According to r²SCAN, a Ga atom (bonded to 5 O; 3.93 Å from the defect) at interstitial H (charge -1; as H on metal; nearest metals Ga at 1.6 Å, Ga at 2.3 Å, Ga at 3.0 Å, Ga at 3.1 Å and Ga at 3.2 Å) in amorphous form of Ga2O3 (remark: not checked against measurements; a learned potential made the glass; usually not the lowest form at this charge; without the cell's charged background, about 0.2 eV higher per unit of positive charge; with the core hole its sign may differ) has a Ga 1s binding energy shift in the initial-state approximation, relative to the Ga mean in the pristine film of -0.07 eV and a Ga 1s BE shift (initial state only, same atom, defective minus pristine) of -0.23 eV. According to HSE06, the complex formed by an interstitial H atom and As-site N in zincblende GaAs (space group F-43m) (charge 0, spin 1/2, about C3v symmetry, nucleus: As with 4 Ga at 2.45 Å, 6.08 Å from the atom with the most spin, mean of 3 alike) has a CQ(⁷⁵As) of -3.84 MHz, an asymmetry parameter of the electric-field-gradient (EFG) tensor of 0.55, a local spin population from Voronoi analysis of 0.019 electrons, a Ns↑ − Ns↓ in the atom's PAW sphere of 0.003 electrons and an atomic p spin population ρp (PAW sphere) of 0.009 electrons.